{"formula": "VNbN2", "sg": "P321, No. 150", "xc": "MACE-MPA-0 (machine-learned potential)", "formation energy [eV/atom]": -0.8}